- amorphous InGaZnO4 (cooled at 270 K/ps), O atom (neighbours Ga at 1.87 Å (which has 4 O), Zn at 2.07 Å (4 O), In at 2.15 Å (5 O), In at 2.29 Å (5 O); 4.48 Å from the defect) at an O vacancy holding one H (charge 0; as H on metal; the missing O was bonded to 2 In and 1 Zn; nearest metals In at 1.8 Å, In at 2.0 Å, In at 2.6 Å, Ga at 3.2 Å and Ga at 3.3 Å): LAK on r2SCAN geometries (remark: not checked against measurements; a learned potential made the glass; this form is never the stable one in HSE06) isotropic ¹⁷O hyperfine coupling -43.7 MHz, principal ¹⁷O hyperfine value (smallest in size) -33.6 MHz, principal ¹⁷O hyperfine value (middle in size) -33.7 MHz, principal ¹⁷O hyperfine value (largest in size) -63.7 MHz